Calculated properties

At the HSE06 hybrid DFT level, N on O's site near the interface of amorphous SiO2 on amorphous InGaZnO4 (0.3 Å into the amorphous SiO2 from interface 1, at a site bonded to 1 In + 1 Si + 1 Zn) (remark: one site in one model; this method missed its lab check) shows a 14N isotropic hyperfine interaction at the main spin-bearing atom, charge state 0 of 30.3 MHz.
According to HSE06 hybrid DFT, N on O's site near the interface of amorphous HfO2 on amorphous InGa3Zn2O8 (5.5 Å into the amorphous HfO2 from interface 1, at a site bonded to 4 Hf) (remark: one site in one model; this method missed its lab check) has a 14N isotropic hyperfine interaction at the main spin-bearing atom, charge state +3 of 25.6 MHz.
At the HSE06 hybrid DFT level, an Al vacancy near the interface of Al2O3 on Al0.25Ga0.75N(0001) (0.8 Å into the Al0.25Ga0.75N from interface 1, the Ga face, (0001), of Al0.25Ga0.75N against Al2O3, at a site bonded to 3 N + 1 O) (remark: one site in one model; this method missed its lab check) shows a 14N isotropic hyperfine interaction at the main spin-bearing atom, charge state -2 of 30.8 MHz.
According to HSE06 hybrid DFT, O-deficient site (V_O) with added N close to the a-HfO₂/a-SiO₂ interface (2.7 Å into the a-HfO₂ from interface 1) (remark: one site in one model; this method missed its lab check) has a 14N isotropic hyperfine interaction at the main spin-bearing atom, charge state 0 of 20.1 MHz.
At the HSE06 hybrid DFT level, O-deficient site (V_O) with added N close to the a-ZrO₂/a-SiO₂ interface (0.3 Å into the a-ZrO₂ from interface 1) (remark: one site in one model; the defect moves or rebonds away from this site; this method missed its lab check) shows a 14N isotropic hyperfine interaction at the main spin-bearing atom, charge state +2 of 33.6 MHz.
At the HSE06 hybrid DFT level, a Ga vacancy near the interface of a HfO₂ layer on a GaN(0001) substrate (GaN side of interface 1, the Ga-face (0001) of GaN facing HfO₂, 3.5 Å in, 4 N neighbours) (remark: one site in one model; this method missed its lab check) shows a 14N isotropic hyperfine interaction at the main spin-bearing atom, charge state -2 of 37.0 MHz.
At the HSE06 hybrid DFT level, near-interface N_O in an a-HfO₂/a-In₃GaZn₂O₈ stack (site with 3 In and 1 Zn neighbors in amorphous In₃GaZn₂O₈, 2.6 Å away from interface 1) (remark: one site in one model; this method missed its lab check) shows a 14N isotropic hyperfine interaction at the main spin-bearing atom, charge state 0 of 21.3 MHz.